Calculated properties

1. non-crystalline In-Ga oxide of metal composition In:Ga = 1:2, Ga atom (bonded to 5 O; 3.94 Å from the defect) at an O vacancy holding one H (charge +1; as H on metal; the missing O was bonded to 2 In and 1 Ga; nearest metals Ga at 1.9 Å, In at 2.7 Å, Ga at 3.0 Å, Ga at 3.2 Å and In at 3.2 Å): LAK on r2SCAN geometries (remark: such values missed their lab check; a learned potential made the glass) quadrupole coupling C_Q of ⁷¹Ga 17.1 MHz
2. Ir(111) with no preadsorbed species, band of the antisymmetric Si-C stretch of CH3 bonded to Si (mixed with the rock of CH3 bonded to Si; 2 modes per cell) at the reacting site after the step SiHMe3 → SiMe3* + H*, lateral cell size 1.0 nm²: PBEsol (remark: such values missed their lab check in r2SCAN+rVV10; the product may have lower forms) harmonic wavenumber (intensity-weighted mean) 648 cm-1